Calculated properties

LaGaTeO6 (space group P-31c), electrons by r2SCAN + SOC → thermoelectric power at 300 K and a carrier density of 1e+18 cm⁻³ -423 μV K⁻¹, thermoelectric power at 300 K and a carrier density of 1e+19 cm⁻³ -231 μV K⁻¹, thermoelectric power at 300 K and a carrier density of 1e+20 cm⁻³ -82 μV K⁻¹, thermoelectric power at 300 K and a carrier density of 1e+21 cm⁻³ -12 μV K⁻¹
PbSr2O4 (space group Pbam, No. 55), holes by HSE06 + SOC → thermoelectric power at 900 K and a carrier density of 1e+18 cm⁻³ 817 μV K⁻¹, thermoelectric power at 900 K and a carrier density of 1e+19 cm⁻³ 618 μV K⁻¹, thermoelectric power at 900 K and a carrier density of 1e+20 cm⁻³ 420 μV K⁻¹, thermoelectric power at 900 K and a carrier density of 1e+21 cm⁻³ 227 μV K⁻¹
IrNdSi3 (space group I4mm, No. 107) by HSE06 hybrid DFT → equilibrium electron-hole pair density of the undoped crystal at 300 K 3.4e+21 cm⁻³, equilibrium electron-hole pair density of the undoped crystal at 600 K 3.4e+21 cm⁻³, equilibrium electron-hole pair density of the undoped crystal at 900 K 3.4e+21 cm⁻³
LiGeTaO5 (space group P2_1/c, No. 14) by r2SCAN meta-GGA → rms displacement of Ta along the a axis at 298 K 0.061 Å, root mean square displacement (RMSD) of Ta along the crystallographic b axis at 298 K 0.066 Å, u_rms of Ta along c at 298 K 0.061 Å, rms displacement of O along the a axis at 298 K 0.096 Å, root mean square displacement (RMSD) of O along the crystallographic b axis at 298 K 0.083 Å, u_rms of O along c at 298 K 0.095 Å